Simulation summary

4H-CSi [P6$_3$mc], interstitial tungsten atom, 4H polytype, charge +1, spin 1/2, about C3v symmetry, nucleus: Si with 4 C at 1.83 to 1.88 Å, 3.99 Å from the atom with the most spin, mean of 3 alike; DFT-HSE06 (remark: the isotropic part lacks core polarization); ²⁹Si HFC A$_{xx}$ (principal value of smallest magnitude): 3.14 MHz; intermediate-magnitude principal value of the ²⁹Si hyperfine tensor: 4.19 MHz; ²⁹Si HF tensor principal value A$_{ii}$ (largest in magnitude): 4.74 MHz
w-CoO(0001) with a bridging OH density of 5.7 × 10¹⁴ cm⁻² (Co native oxide model), butanethiol adsorbed, supercell area of 1.40 nm²; r2SCAN+rVV10 (remark: includes a rearrangement of the surface); minimum S(molecule)–Co(surface) distance: 2.34 Å; minimum H(molecule)–O(surface) distance: 2.02 Å; Bader charge of the adsorbate: 0.06 e
Si [Fd$\bar{3}$m], primary Si recoil, PKA coordinated by 4 Si, 144-atom supercell, 0 K, recoil direction [0.33 0.32 1], 30° from the direction to a bonded neighbor, impact parameter 1.2 Å with the Si atom 2.0 Å ahead, single trajectory, PKA energy 24.8 eV; r2SCAN molecular dynamics; recoil atom kinetic energy after 37.28 fs: 6.74 eV; recoil atom kinetic energy after 54.95 fs: 0.96 eV; recoil atom kinetic energy after 84.78 fs: 0.53 eV
gaseous TiH2; PBE0-D3(BJ); dipole moment μ: 3.08 D; energy of the highest-lying occupied molecular orbital: -5.61 eV; theoretical E$_{LUMO}$ − E$_{HOMO}$: 3.78 eV; ZPVE: 22.5 kJ/mol; standard molar entropy S°_m(298 K): 227 J/(mol K); harmonic wavenumber of the most intense infrared absorption: 1592 1/cm